## Ni1 Pt1 in P2/m, uniaxial strain ∥ [001]: +3%
MEAM (force field) results
total energy per atom referenced to zero strain: 7.006 meV atom⁻¹
σ_uniaxial (tensile > 0): 5.640 GPa

## Al2 Ir4 Mo1 W1 in P4/mmm
PET-OMat-S (machine-learned potential) results
second-order elastic constant C44: 179.7 GPa
Voigt-Reuss-Hill Poisson ratio ν_VRH: 0.256
isotropic aggregate V_P: 5.454 km/s
v_t (polycrystal): 3.123 km/s
Debye temperature (elastic): 424.6 K

## TeOI2 in Pmmn
DFT (LDA) results
m_h* (harmonic average over directions): 1.077 m_e

## Co5 Mn4 in I4/mmm, uniaxial strain ∥ [100]: +2.4%
DFT-PBEsol results
mean atomic volume: 11.0 Å3/atom

## keatite (silicon dioxide), uniaxial strain ∥ [110]: -4.5%
DFT-r2SCAN results
m_h* (harmonic average over directions): 2.666 m_e

## Cd3 Mg2 S3 Se2 in Imm2
PBEsol0 results
theoretical smallest direct gap: 2.902 eV

## Bi4 Si1 Te7 in P-3m1, (0001)-plane biaxial strain: +1.5%
GFN1-xTB (tight binding) results
total energy per atom referenced to zero strain: 0.609 meV atom⁻¹
average in-plane normal stress (+ tensile, − compressive): 0.227 GPa

## Hf1 N4 Ti2 Zr1 in R3m, pressure: 6 GPa
DFT-r2SCAN results
volume change: -2.058 %